{"formula": "Pt2GeSi", "sg": "Pmc21, orthorhombic", "case": "at the lattice parameters of Ni2GeSi", "xc": "RPBE", "density of states within about 0.2 eV of the Fermi level [states/eV per atom]": 0.187}
{"formula": "CdGe2SiTe5", "sg": "P3m1, trigonal", "case": "biaxially strained by -2.4% in the (0001) plane", "xc": "r2SCAN+rVV10", "density of states within about 0.2 eV of the Fermi level [states/eV per atom]": 0.503}
{"formula": "ZrWSSe3", "sg": "P3m1, trigonal", "xc": "DFT (LDA)", "remark": "doubtful", "density of states within about 0.2 eV of the Fermi level [states/eV per atom]": 0.214}
{"formula": "TaNbAsP", "sg": "Imm2, orthorhombic", "case": "biaxially strained by +0.8% in the (001) plane", "xc": "DFT-PBEsol", "density of states within about 0.2 eV of the Fermi level [states/eV per atom]": 0.183}
{"formula": "Ag2CuSn", "sg": "P3m1, trigonal", "xc": "r2SCAN+rVV10", "density of states within about 0.2 eV of the Fermi level [states/eV per atom]": 0.340}
{"formula": "NbAl2", "sg": "I4/mmm, tetragonal", "case": "at a pressure of 9 GPa", "xc": "DFT-r2SCAN", "density of states within about 0.2 eV of the Fermi level [states/eV per atom]": 0.561, "mean Fermi velocity [10⁵ m/s]": 5.599}
{"formula": "W3Pt2Si4", "sg": "C2/m, monoclinic", "xc": "DFT (LDA)", "density of states within about 0.2 eV of the Fermi level [states/eV per atom]": 0.508}
{"formula": "Ti2SiPb", "sg": "P-6m2, hexagonal", "case": "biaxially strained by -1.5% in the (0001) plane, cell otherwise fixed", "xc": "DFT-PBE", "density of states within about 0.2 eV of the Fermi level [states/eV per atom]": 0.601, "energy relative to the unstrained cell [meV/atom]": 5.134, "mean in-plane stress, positive in tension [GPa]": -2.728}
{"formula": "LaInGa", "sg": "P-6m2", "xc": "DFT (LDA)", "density of states within about 0.2 eV of the Fermi level [states/eV per atom]": 0.567, "mean Fermi velocity [10⁵ m/s]": 4.801}
{"formula": "TiVC2", "sg": "R-3m, rhombohedral", "case": "+2.25% [1-100]/[0001] shear strain", "xc": "LDA (VWN)", "density of states within about 0.2 eV of the Fermi level [states/eV per atom]": 0.422, "mean Fermi velocity [10⁵ m/s]": 4.014}
{"formula": "WMo3", "sg": "C2/m", "case": "-1.5% biaxial strain in the (010) plane, other dimensions held", "xc": "DFT-PBEsol", "density of states within about 0.2 eV of the Fermi level [states/eV per atom]": 0.558, "energy relative to the unstrained cell [meV/atom]": 15.78, "mean in-plane stress, positive in tension [GPa]": -10.81}
{"formula": "La2ScTa", "sg": "Pmm2, orthorhombic", "xc": "DFT (LDA)", "density of states within about 0.2 eV of the Fermi level [states/eV per atom]": 1.251, "mean Fermi velocity [10⁵ m/s]": 2.563}
{"formula": "Mg2TlGa", "sg": "F-43m, cubic", "xc": "DFT-PBE", "density of states within about 0.2 eV of the Fermi level [states/eV per atom]": 0.396}
{"formula": "Co2Pt2SiGe", "sg": "P3m1", "xc": "DFT-PBE", "density of states within about 0.2 eV of the Fermi level [states/eV per atom]": 0.660, "spin polarisation near the Fermi level [%]": -36.20, "largest spin moment on one atom [μB]": 0.806}
{"formula": "Ga2NAs", "sg": "P3m1, trigonal", "xc": "DFT-PBE", "density of states within about 0.2 eV of the Fermi level [states/eV per atom]": 0.141}
{"formula": "PdAu", "sg": "R-3m, rhombohedral", "case": "biaxially strained by +3.6% in the (10-10) plane, cell otherwise fixed", "xc": "TPSS", "remark": "doubtful", "density of states within about 0.2 eV of the Fermi level [states/eV per atom]": 0.650}
{"formula": "nickel sulphide", "sg": "Fm-3m, cubic", "xc": "DFT-PBE", "density of states within about 0.2 eV of the Fermi level [states/eV per atom]": 0.705, "mean Fermi velocity [10⁵ m/s]": 6.570, "energy relative to the P-3m1 structure [meV/atom]": 61.63}
{"formula": "Pt3CoGeSi3", "sg": "Pm, monoclinic", "case": "at a pressure of 16 GPa", "xc": "TPSS", "density of states within about 0.2 eV of the Fermi level [states/eV per atom]": 0.247}
{"formula": "VCoNiSi", "sg": "I-4m2", "case": "at 16 GPa", "xc": "rev-vdW-DF2", "remark": "doubtful", "density of states within about 0.2 eV of the Fermi level [states/eV per atom]": 0.647}
{"formula": "BaFe2PSb", "sg": "I4mm, tetragonal", "xc": "DFT-PBEsol", "density of states within about 0.2 eV of the Fermi level [states/eV per atom]": 0.693}
{"formula": "NbW", "sg": "Cmmm, orthorhombic", "case": "uniaxial strain ε = +0.75% along [010]", "xc": "DFT-PBE", "density of states within about 0.2 eV of the Fermi level [states/eV per atom]": 0.661, "mean Fermi velocity [10⁵ m/s]": 7.145, "energy relative to the unstrained cell [meV/atom]": 0.456, "uniaxial stress, positive in tension [GPa]": 1.123}
{"formula": "TaMoSSe3", "sg": "P3m1, trigonal", "case": "biaxially strained by +1% in the (0001) plane, cell otherwise fixed", "xc": "DFT (LDA)", "density of states within about 0.2 eV of the Fermi level [states/eV per atom]": 0.452}
{"formula": "CSi3", "sg": "P3m1, trigonal", "case": "uniaxial strain ε = -1.2% along [0001]", "xc": "DFT-PBEsol", "density of states within about 0.2 eV of the Fermi level [states/eV per atom]": 0.243, "mean Fermi velocity [10⁵ m/s]": 5.441, "uniaxial stress, positive in tension [GPa]": -2.564}
{"formula": "In3NTe3", "sg": "P-62m, hexagonal", "xc": "DFT-PBEsol", "density of states within about 0.2 eV of the Fermi level [states/eV per atom]": 0.550}